Calculated properties

Ar at the Σ11 (332) symmetric tilt grain boundary about [1-10] in bcc Mo, substituting on the most compressed Mo site, one solute atom per 0.93 nm² by r²SCAN (remark: this method missed its lab check) -> dopant or impurity segregation energy, bulk Mo substitutional site as zero (negative if trapped) -0.60 eV